Formula & Space group & System & Method & Result \\
\hline
Ce3Ni2O6 & I4/mmm & - & PBEsol+SOC & average DOS within approximately ±0.4 eV of the Fermi level 1.463 states/eV per atom; largest local magnetic moment (spin contribution) 0.489 Bohr magnetons; largest single-atom μ_orb (magnitude) 0.261 Bohr magnetons \\
Ta3NbPt & Cm & - & GGA-PBEsol & average DOS within approximately ±0.4 eV of the Fermi level 0.838 states/eV per atom; G_Hill 77.48 GPa; Hill Young's modulus E_H 208.2 GPa; frequency of the highest optical mode at Γ in the computed cell 214.7 cm-1; mixing energy relative to Nb4Pt and Ta4Pt in the C2/m structure 4.331 meV/atom; Voigt-Reuss-Hill Poisson ratio ν_VRH 0.344 \\
monoclinic Zr2GaN & Cm & - & LDA & average DOS within approximately ±0.4 eV of the Fermi level 0.391 states/eV per atom \\
LaMn2Ge2N & Cmmm & +1% biaxial strain in the (001) plane & r²SCAN & average DOS within approximately ±0.4 eV of the Fermi level 0.497 states/eV per atom; frequency of the highest optical mode at Γ in the computed cell 391.1 cm-1; largest local magnetic moment (spin contribution) 3.179 Bohr magnetons; elastic strain energy 2.083 meV/atom; mean biaxial stress (tension positive) 1.944 GPa \\
Ti3Al3Si2C4 & P-3m1 & - & mBEEF & average DOS within approximately ±0.4 eV of the Fermi level 0.236 states/eV per atom \\
triclinic Co3Pt6NiPd2 & P-1 & - & r²SCAN & average DOS within approximately ±0.4 eV of the Fermi level 0.712 states/eV per atom; degree of spin polarisation around E_F -38.94 %; frequency of the highest optical mode at Γ in the computed cell 235.7 cm-1; largest local magnetic moment (spin contribution) 2.219 Bohr magnetons \\
monoclinic Ca2MgY3Te3Se3 & Cm & - & N12 & average DOS within approximately ±0.4 eV of the Fermi level 0.416 states/eV per atom \\
monoclinic Ba3Pd3Zn3Ga2Si & Cm & - & GGA-PBEsol & average DOS within approximately ±0.4 eV of the Fermi level 0.597 states/eV per atom; frequency of the highest optical mode at Γ in the computed cell 306.6 cm-1 \\